Simulation summary

With DFT (LDA), we obtain for the Pt-Cu compound PtCu (space group C2/m) (remark: doubtful: it includes the strain energy of another functional's geometry) an E<sub>f</sub> of -0.08 eV atom⁻¹. With DFT-HSE06, we obtain for LiYRhSb (lithium yttrium rhodium antimonide) (space group F-43m) a theoretical band-gap energy of 1.03 eV. Calculations on Sn7Ge5Si2 (space group Cm) with AM05 (remark: doubtful: it includes the strain energy of another functional's geometry) yield an E<sub>f</sub> of 0.06 eV atom⁻¹. Calculations on digallium pentatelluride (Ga<sub>2</sub>Te<sub>5</sub>) (space group Cmc2<sub>1</sub>) (+0.8% strain applied along the [100] axis) with rev-vdW-DF2 yield an atomic volume of 32.1 Å³/atom.